r²SCAN run on interstitial O atom in the vicinity of the a-HfO2/a-InGaZn4O7 interface, d = 0.1 Å from interface 2 into the a-InGaZn4O7, bonded to 2 O (charge +2), bonded to 1 Ga, 1 Hf and 1 Zn (charge -2) (remark: one site in one model; a metastable level in HSE06; the glass itself may hold the carrier; the same calculation in HSE06 missed its lab check) finished: transition level above valence band of amorphous InGaZn4O7 (0/-1) = 1.15 eV
r²SCAN run on near-interface C_O plus H in an a-Al2O3/a-InGaZn4O7 stack, 0.3 Å deep in a-Al2O3, measured from interface 1 (remark: one site in one model; one charge is only metastable; the passivant doesn't stay bonded at the defect; includes a wider rearrangement of the stack; the same calculation in HSE06 missed its lab check) finished: transition level above valence band of amorphous InGaZn4O7 (+5/+4) = 1.42 eV